Computed values

TiSn2S2Se4 [#12], 2D slab, 2L / r2SCAN+D3(BJ) / electron affinity (EA): 5.78 eV
KLuO2 [#166], (11-20) face, slab thickness = 10.1 Å / DFT (PBEsol) / electron affinity (EA): 1.36 eV
BaAl2S4 (barium thioaluminate), (100)-oriented slab, ≈8-Å-thick layer with the outermost S substituted by O, indices in the ordered crystal's lattice basis / optB88-vdW / electron affinity (EA): 2.79 eV
AgS2 [#69], 2D slab, layer number N = 1 / r2SCAN+rVV10 / electron affinity (EA): 5.11 eV